Simulation summary

| Crystal | Symmetry | Case | Method | Remark | Result | measured |
|---|---|---|---|---|---|---|
| Mg4O5V | R-3m, No. 166 | temperature: 300 | r2SCAN+U | without scattering by spins | lattice thermal conductivity in its best direction at 300 K by the Boltzmann equation in r2SCAN+U 31.02 W/(m K); mean lattice thermal conductivity with one isotope of each element at 300 K by the Boltzmann equation in r2SCAN+U 29.54 W/(m K); lattice thermal conductivity along a at 300 K by the Boltzmann equation in r2SCAN+U 31.02 W/(m K); lattice thermal conductivity along b at 300 K by the Boltzmann equation in r2SCAN+U 31.02 W/(m K); lattice thermal conductivity along c at 300 K by the Boltzmann equation in r2SCAN+U 19.11 W/(m K) | - |
| KMn2FeO6 | Cmcm | temperature: 300 | r2SCAN+U | without scattering by spins | lattice thermal conductivity in its best direction at 300 K by the Boltzmann equation in r2SCAN+U 14.31 W/(m K); mean lattice thermal conductivity with one isotope of each element at 300 K by the Boltzmann equation in r2SCAN+U 9.87 W/(m K); lattice thermal conductivity along a at 300 K by the Boltzmann equation in r2SCAN+U 13.43 W/(m K); lattice thermal conductivity along b at 300 K by the Boltzmann equation in r2SCAN+U 14.31 W/(m K); lattice thermal conductivity along c at 300 K by the Boltzmann equation in r2SCAN+U 1.76 W/(m K) | - |
| KCuO2 | Cmcm | temperature: 300 | r2SCAN+U | - | lattice thermal conductivity in its best direction at 300 K by the Boltzmann equation in r2SCAN+U 13.25 W/(m K); mean lattice thermal conductivity with one isotope of each element at 300 K by the Boltzmann equation in r2SCAN+U 6.32 W/(m K); share of the heat-carrying phonons' scattering that is by four-phonon collisions at 300 K by the Boltzmann equation in r2SCAN+U 15.0 %; free path beyond which half of the heat is carried at 300 K by the Boltzmann equation in r2SCAN+U 8.2 nm; lattice thermal conductivity along a at 300 K by the Boltzmann equation in r2SCAN+U 2.12 W/(m K); lattice thermal conductivity along b at 300 K by the Boltzmann equation in r2SCAN+U 3.32 W/(m K) | - |
| HgMn2O9Sr4 | P321, No. 150 | temperature: 300 | r2SCAN+U | without scattering by spins | lattice thermal conductivity in its best direction at 300 K by the Boltzmann equation in r2SCAN+U 3.07 W/(m K); mean lattice thermal conductivity with one isotope of each element at 300 K by the Boltzmann equation in r2SCAN+U 2.11 W/(m K); lattice thermal conductivity along a at 300 K by the Boltzmann equation in r2SCAN+U 1.60 W/(m K); lattice thermal conductivity along b at 300 K by the Boltzmann equation in r2SCAN+U 1.60 W/(m K); lattice thermal conductivity along c at 300 K by the Boltzmann equation in r2SCAN+U 3.07 W/(m K) | - |
| Au3NiO6 | P3121, No. 152 | temperature: 300, grain: 50 | r2SCAN+U | without scattering by spins | lattice thermal conductivity in its best direction at 300 K by the Boltzmann equation in r2SCAN+U 15.58 W/(m K); mean lattice thermal conductivity with one isotope of each element at 300 K by the Boltzmann equation in r2SCAN+U 15.42 W/(m K); lattice thermal conductivity along a at 300 K by the Boltzmann equation in r2SCAN+U 15.58 W/(m K); lattice thermal conductivity along b at 300 K by the Boltzmann equation in r2SCAN+U 15.58 W/(m K); lattice thermal conductivity along c at 300 K by the Boltzmann equation in r2SCAN+U 14.89 W/(m K) | - |
| MoBO3 | R-3c | temperature: 300 | r2SCAN+U | without scattering by spins | lattice thermal conductivity in its best direction at 300 K by the Boltzmann equation in r2SCAN+U 39.18 W/(m K); mean lattice thermal conductivity with one isotope of each element at 300 K by the Boltzmann equation in r2SCAN+U 40.65 W/(m K); lattice thermal conductivity along a at 300 K by the Boltzmann equation in r2SCAN+U 39.18 W/(m K); lattice thermal conductivity along b at 300 K by the Boltzmann equation in r2SCAN+U 39.18 W/(m K); lattice thermal conductivity along c at 300 K by the Boltzmann equation in r2SCAN+U 34.41 W/(m K) | - |
| MnO6PtRh2 | R3, No. 146 | temperature: 300 | r2SCAN+U | without scattering by spins | lattice thermal conductivity in its best direction at 300 K by the Boltzmann equation in r2SCAN+U 22.94 W/(m K); mean lattice thermal conductivity with one isotope of each element at 300 K by the Boltzmann equation in r2SCAN+U 21.92 W/(m K); lattice thermal conductivity along a at 300 K by the Boltzmann equation in r2SCAN+U 22.94 W/(m K); lattice thermal conductivity along b at 300 K by the Boltzmann equation in r2SCAN+U 22.94 W/(m K); lattice thermal conductivity along c at 300 K by the Boltzmann equation in r2SCAN+U 19.75 W/(m K) | - |
| Mg3O4V | Pm-3m, No. 221 | temperature: 300 | r2SCAN+U | without scattering by spins | lattice thermal conductivity in its best direction at 300 K by the Boltzmann equation in r2SCAN+U 44.59 W/(m K); mean lattice thermal conductivity with one isotope of each element at 300 K by the Boltzmann equation in r2SCAN+U 46.85 W/(m K); lattice thermal conductivity along a at 300 K by the Boltzmann equation in r2SCAN+U 44.59 W/(m K); lattice thermal conductivity along b at 300 K by the Boltzmann equation in r2SCAN+U 44.59 W/(m K); lattice thermal conductivity along c at 300 K by the Boltzmann equation in r2SCAN+U 44.59 W/(m K) | - |
| MgNiO2 | R-3m, No. 166 | temperature: 300 | r2SCAN+U | without scattering by spins | lattice thermal conductivity in its best direction at 300 K by the Boltzmann equation in r2SCAN+U 26.82 W/(m K); mean lattice thermal conductivity with one isotope of each element at 300 K by the Boltzmann equation in r2SCAN+U 26.68 W/(m K); lattice thermal conductivity along a at 300 K by the Boltzmann equation in r2SCAN+U 26.82 W/(m K); lattice thermal conductivity along b at 300 K by the Boltzmann equation in r2SCAN+U 26.82 W/(m K); lattice thermal conductivity along c at 300 K by the Boltzmann equation in r2SCAN+U 21.83 W/(m K) | - |
| TaMoO4 | I41md | temperature: 300 | r2SCAN+U | without scattering by spins | lattice thermal conductivity in its best direction at 300 K by the Boltzmann equation in r2SCAN+U 18.81 W/(m K); mean lattice thermal conductivity with one isotope of each element at 300 K by the Boltzmann equation in r2SCAN+U 16.07 W/(m K); lattice thermal conductivity along a at 300 K by the Boltzmann equation in r2SCAN+U 14.33 W/(m K); lattice thermal conductivity along b at 300 K by the Boltzmann equation in r2SCAN+U 14.33 W/(m K); lattice thermal conductivity along c at 300 K by the Boltzmann equation in r2SCAN+U 18.81 W/(m K) | - |
| zeta-vanadium pentoxide | C2/m, No. 12 | temperature: 300 | r2SCAN+U | - | lattice thermal conductivity in its best direction at 300 K by the Boltzmann equation in r2SCAN+U 8.38 W/(m K); share of the heat-carrying phonons' scattering that is by four-phonon collisions at 300 K by the Boltzmann equation in r2SCAN+U 13.7 %; free path beyond which half of the heat is carried at 300 K by the Boltzmann equation in r2SCAN+U 28.1 nm; lattice thermal conductivity along a at 300 K by the Boltzmann equation in r2SCAN+U 2.99 W/(m K); lattice thermal conductivity along b at 300 K by the Boltzmann equation in r2SCAN+U 8.38 W/(m K) | V2O5 (Pmmn): thermal conductivity = 4.4 W/(m K) (298 K) |
| CdIn8Mn3O16 | P-4m2, No. 115 | temperature: 300, grain: 50 | r2SCAN+U | without scattering by spins | lattice thermal conductivity in its best direction at 300 K by the Boltzmann equation in r2SCAN+U 14.10 W/(m K); mean lattice thermal conductivity with one isotope of each element at 300 K by the Boltzmann equation in r2SCAN+U 14.02 W/(m K); lattice thermal conductivity along a at 300 K by the Boltzmann equation in r2SCAN+U 13.88 W/(m K); lattice thermal conductivity along b at 300 K by the Boltzmann equation in r2SCAN+U 13.88 W/(m K); lattice thermal conductivity along c at 300 K by the Boltzmann equation in r2SCAN+U 14.10 W/(m K) | - |
| FeV2O6 | C2/c | temperature: 300 | r2SCAN+U | without scattering by spins | lattice thermal conductivity in its best direction at 300 K by the Boltzmann equation in r2SCAN+U 1.28 W/(m K); mean lattice thermal conductivity with one isotope of each element at 300 K by the Boltzmann equation in r2SCAN+U 1.23 W/(m K); lattice thermal conductivity along a at 300 K by the Boltzmann equation in r2SCAN+U 1.14 W/(m K); lattice thermal conductivity along b at 300 K by the Boltzmann equation in r2SCAN+U 1.28 W/(m K); lattice thermal conductivity along c at 300 K by the Boltzmann equation in r2SCAN+U 1.25 W/(m K) | - |
| trirutile O6Ta2V | - | temperature: 300, grain: 50 | r2SCAN+U | without scattering by spins | lattice thermal conductivity in its best direction at 300 K by the Boltzmann equation in r2SCAN+U 10.49 W/(m K); mean lattice thermal conductivity with one isotope of each element at 300 K by the Boltzmann equation in r2SCAN+U 10.06 W/(m K); lattice thermal conductivity along a at 300 K by the Boltzmann equation in r2SCAN+U 10.49 W/(m K); lattice thermal conductivity along b at 300 K by the Boltzmann equation in r2SCAN+U 10.49 W/(m K); lattice thermal conductivity along c at 300 K by the Boltzmann equation in r2SCAN+U 9.16 W/(m K) | - |
| CaCl6Ti | R-3, No. 148 | temperature: 300, grain: 20 | r2SCAN+U+rVV10 | - | lattice thermal conductivity in its best direction at 300 K by the Boltzmann equation in r2SCAN+U 1.82 W/(m K); mean lattice thermal conductivity with one isotope of each element at 300 K by the Boltzmann equation in r2SCAN+U 1.73 W/(m K); share of the heat-carrying phonons' scattering that is by four-phonon collisions at 300 K by the Boltzmann equation in r2SCAN+U 14.7 %; free path beyond which half of the heat is carried at 300 K by the Boltzmann equation in r2SCAN+U 12.9 nm; lattice thermal conductivity along a at 300 K by the Boltzmann equation in r2SCAN+U 1.67 W/(m K); lattice thermal conductivity along b at 300 K by the Boltzmann equation in r2SCAN+U 1.67 W/(m K) | - |
| FFeO3Sn | Amm2, No. 38 | temperature: 300, grain: 20 | r2SCAN+U | without scattering by spins | lattice thermal conductivity in its best direction at 300 K by the Boltzmann equation in r2SCAN+U 15.31 W/(m K); mean lattice thermal conductivity with one isotope of each element at 300 K by the Boltzmann equation in r2SCAN+U 11.75 W/(m K); lattice thermal conductivity along a at 300 K by the Boltzmann equation in r2SCAN+U 15.31 W/(m K); lattice thermal conductivity along b at 300 K by the Boltzmann equation in r2SCAN+U 11.87 W/(m K); lattice thermal conductivity along c at 300 K by the Boltzmann equation in r2SCAN+U 7.65 W/(m K) | - |
| NiO5Pd4 | P42/m, No. 84 | temperature: 300 | r2SCAN+U | without scattering by spins | lattice thermal conductivity in its best direction at 300 K by the Boltzmann equation in r2SCAN+U 52.38 W/(m K); mean lattice thermal conductivity with one isotope of each element at 300 K by the Boltzmann equation in r2SCAN+U 50.44 W/(m K); lattice thermal conductivity along a at 300 K by the Boltzmann equation in r2SCAN+U 43.05 W/(m K); lattice thermal conductivity along b at 300 K by the Boltzmann equation in r2SCAN+U 43.05 W/(m K); lattice thermal conductivity along c at 300 K by the Boltzmann equation in r2SCAN+U 52.38 W/(m K) | - |
| Cu3MoO6 | Pa-3, No. 205 | temperature: 300 | r2SCAN+U | without scattering by spins | lattice thermal conductivity in its best direction at 300 K by the Boltzmann equation in r2SCAN+U 1.55 W/(m K); mean lattice thermal conductivity with one isotope of each element at 300 K by the Boltzmann equation in r2SCAN+U 1.56 W/(m K); lattice thermal conductivity along a at 300 K by the Boltzmann equation in r2SCAN+U 1.55 W/(m K); lattice thermal conductivity along b at 300 K by the Boltzmann equation in r2SCAN+U 1.55 W/(m K); lattice thermal conductivity along c at 300 K by the Boltzmann equation in r2SCAN+U 1.55 W/(m K) | - |
| BiNiO3 | P-1 | temperature: 300 | r2SCAN+U | without scattering by spins | lattice thermal conductivity in its best direction at 300 K by the Boltzmann equation in r2SCAN+U 3.90 W/(m K); mean lattice thermal conductivity with one isotope of each element at 300 K by the Boltzmann equation in r2SCAN+U 3.24 W/(m K); lattice thermal conductivity along a at 300 K by the Boltzmann equation in r2SCAN+U 3.55 W/(m K); lattice thermal conductivity along b at 300 K by the Boltzmann equation in r2SCAN+U 2.99 W/(m K); lattice thermal conductivity along c at 300 K by the Boltzmann equation in r2SCAN+U 3.11 W/(m K) | - |
| Cr3Fe2Hg4In3O16 | R-3m, No. 166 | temperature: 300 | r2SCAN+U | without scattering by spins | lattice thermal conductivity in its best direction at 300 K by the Boltzmann equation in r2SCAN+U 3.58 W/(m K); mean lattice thermal conductivity with one isotope of each element at 300 K by the Boltzmann equation in r2SCAN+U 3.39 W/(m K); lattice thermal conductivity along a at 300 K by the Boltzmann equation in r2SCAN+U 3.27 W/(m K); lattice thermal conductivity along b at 300 K by the Boltzmann equation in r2SCAN+U 3.27 W/(m K); lattice thermal conductivity along c at 300 K by the Boltzmann equation in r2SCAN+U 3.58 W/(m K) | - |
| AuCs2CuO2 | P42/mnm, No. 136 | temperature: 300 | r2SCAN+U | - | lattice thermal conductivity in its best direction at 300 K by the Boltzmann equation in r2SCAN+U 1.19 W/(m K); mean lattice thermal conductivity with one isotope of each element at 300 K by the Boltzmann equation in r2SCAN+U 1.09 W/(m K); share of the heat-carrying phonons' scattering that is by four-phonon collisions at 300 K by the Boltzmann equation in r2SCAN+U 10.0 %; free path beyond which half of the heat is carried at 300 K by the Boltzmann equation in r2SCAN+U 15.7 nm; lattice thermal conductivity along a at 300 K by the Boltzmann equation in r2SCAN+U 1.03 W/(m K); lattice thermal conductivity along b at 300 K by the Boltzmann equation in r2SCAN+U 1.03 W/(m K) | - |
| copper molybdate (CuMoO4) | P21/c, No. 14 | temperature: 300 | r2SCAN+U | without scattering by spins | lattice thermal conductivity in its best direction at 300 K by the Boltzmann equation in r2SCAN+U 1.83 W/(m K); mean lattice thermal conductivity with one isotope of each element at 300 K by the Boltzmann equation in r2SCAN+U 1.12 W/(m K); lattice thermal conductivity along a at 300 K by the Boltzmann equation in r2SCAN+U 1.82 W/(m K); lattice thermal conductivity along b at 300 K by the Boltzmann equation in r2SCAN+U 0.72 W/(m K); lattice thermal conductivity along c at 300 K by the Boltzmann equation in r2SCAN+U 0.85 W/(m K) | - |
| iron oxyfluoride (FeOF) | Pmn21, No. 31 | temperature: 300, grain: 50 | r2SCAN+U | without scattering by spins | lattice thermal conductivity in its best direction at 300 K by the Boltzmann equation in r2SCAN+U 9.63 W/(m K); mean lattice thermal conductivity with one isotope of each element at 300 K by the Boltzmann equation in r2SCAN+U 7.39 W/(m K); lattice thermal conductivity along a at 300 K by the Boltzmann equation in r2SCAN+U 9.63 W/(m K); lattice thermal conductivity along b at 300 K by the Boltzmann equation in r2SCAN+U 5.63 W/(m K); lattice thermal conductivity along c at 300 K by the Boltzmann equation in r2SCAN+U 6.87 W/(m K) | - |
| B2NiO6Sn | R-3, No. 148 | temperature: 300 | r2SCAN+U | without scattering by spins | lattice thermal conductivity in its best direction at 300 K by the Boltzmann equation in r2SCAN+U 18.27 W/(m K); mean lattice thermal conductivity with one isotope of each element at 300 K by the Boltzmann equation in r2SCAN+U 17.78 W/(m K); lattice thermal conductivity along a at 300 K by the Boltzmann equation in r2SCAN+U 18.27 W/(m K); lattice thermal conductivity along b at 300 K by the Boltzmann equation in r2SCAN+U 18.27 W/(m K); lattice thermal conductivity along c at 300 K by the Boltzmann equation in r2SCAN+U 14.62 W/(m K) | - |